First-principles data

HSE06 ΔSCF on r2SCAN geometries run on Si2N2O [Cmc21], P on Si's site next to interstitial H, charge 0, atom: O with 1 P at 1.61 Å and 1 Si at 1.65 Å, 1.6 Å from the defect (remark: such values missed their lab check) finished: core-level O 1s binding-energy shift (relative to the perfect crystal) = 0.17 eV
r2SCAN+rVV10 with HSE06 band edges run on hexagonal CdS, Sb incorporated on the Cd sublattice, growth conditions chosen to minimise the dopant's formation energy, chemical potentials of 0 eV (Sb) and -1.04 eV (Cd) referenced to the elements (remark: an unsure finite-size correction; not checked against measurements) finished: formation energy with Fermi level at valence band top (charge +3) = -0.72 eV
CCSD(T)//PBE0-D3(BJ) run on gas-phase reaction SbMe3 + HF → SbMe2F + CH4 (remark: not checked against measurements; the barrier from the reactants' complex may be much higher) finished: activation enthalpy at 298 K (one step, from separated reactants) = 140.2 kJ/mol
RPBE run on regular In–O linkage near the interface of an amorphous Al2O3 film on a bixbyite In2O3(001) surface, 0.6 Å into the bixbyite In2O3 from interface 2, total charge 0, reaction: In-O + H2 → In-H + H-O (remark: one path at one site in one model; not checked against measurements) finished: forward barrier = 1.42 eV
transition-state theory on optB88-vdW//r2SCAN+rVV10 run on clean (100) surface of TiN, tricarbonyl(2,3-dimethylbutadiene)ruthenium adsorbed on a full inhibitor layer of butanal (bound by butanal → C4H7O* + ½ H2; 5.6 per nm²), 1.78 nm² periodic slab, gas held at 10 Pa (remark: not checked against measurements; with estimated vibrations) finished: log10 of the equilibrium fractional coverage by the intact molecule, ignoring reactions (250 °C) = -7.0
r2SCAN run on non-crystalline Ga-Zn oxide of metal composition Ga:Zn = 1:1, 90 O atoms, pristine structure from quench run 1 (remark: not checked against measurements; a learned potential made the glass) finished: mean initial-state O 1s binding-energy shift (of the 35 bonded to 2 Ga and 1 Zn, relative to the mean of all) = -0.02 eV, mean initial-state O 1s binding-energy shift (of the 8 bonded to 2 Ga and 2 Zn, relative to the mean of all) = 0.03 eV, mean initial-state O 1s binding-energy shift (of the 8 bonded to 3 Ga, relative to the mean of all) = 0.22 eV, mean initial-state O 1s binding-energy shift (of the 10 bonded to 1 Ga and 2 Zn, relative to the mean of all) = -0.34 eV, mean initial-state O 1s binding-energy shift (of the 20 bonded to 1 Ga and 3 Zn, relative to the mean of all) = 0.19 eV, mean initial-state O 1s binding-energy shift (of the 3 bonded to 4 Zn, relative to the mean of all) = -0.10 eV
ωB97M-V//PBE0-D3(BJ) run on gas-phase reaction La(tBu)3 → La(tBu)2 + tBu (remark: not checked against measurements) finished: bond dissociation enthalpy at 298 K = 240.7 kJ/mol, Gibbs energy of reaction at 298 K and 1 bar = 183 kJ/mol, Gibbs energy of reaction at 500 K and 1 bar = 142 kJ/mol, Gibbs energy of reaction at 700 K and 1 bar = 102 kJ/mol
r2SCAN ΔSCF on r2SCAN+rVV10 geometries run on bare Cu(111), I atom (in ISi; bonded to Si) of reacted SiI4 (split into ISi (on Cu) and 3 × I (on Cu)), coverage 1.14 per nm² (remark: not checked against measurements; other products may be lower) finished: initial-state part of the I 3d5/2 shift (relative to I bonded to Si in gaseous SiI4, after adding the adsorbate-free surface's work function) = 0.15 eV
r2SCAN+rVV10 run on pristine W(110), reaction Hf(OtBu)4 → C16H35HfO4* + H* (by C-H scission; Hf(OtBu)4 = tetrakis(tert-butoxo)hafnium), simulation cell cross-section 1.48 nm² (remark: not checked against measurements) finished: reaction energy (from the separated reactants to the adsorbed products) = -4.15 eV
LDA run on O-deficient monoclinic Hf0.5Zr0.5O2 (P21/c) with 1.56% of O sites vacant and uncompensated, polar-phase (111) in-plane lattice, ε∥ = 0%, this phase in its lowest-energy epitaxial orientation, single quasirandom Hf16Zr16O63 supercell (remark: not checked against measurements; the monoclinic phase is strongly distorted) finished: mean static permittivity (at fixed strain) = 23.3, static permittivity normal to the film (at fixed strain, with its long axis at about 55° to the film's normal, its twofold axis at about 55° to the film's normal and the normal within its acute angle) = 20.8, mean optical permittivity = 5.32, lowest principal static permittivity (at fixed strain) = 16.3, middle principal static permittivity (at fixed strain) = 22.2, highest principal static permittivity (at fixed strain) = 31.5
PBEsol run on hcp-Ru STGB (10-13)[1-210] with P solute, 1 solute atom per 0.67 nm² (remark: only its sign in r2SCAN was checked against measurements) finished: Rice-Wang change in the work of separation per solute atom (negative if embrittling) (solute at its most stable site on either fracture surface) = -2.00 eV
LDA run on wurtzite AlN co-doped with Ca (16.7% of cation sites) and Zr (16.7% of cation sites), (0001) film, in-plane biaxial strain -1%, a single quasi-random Al32Ca8Zr8N48 configuration (remark: the same calculation in r2SCAN+rVV10 missed its lab check) finished: electromechanical coupling kt² = 11.2 %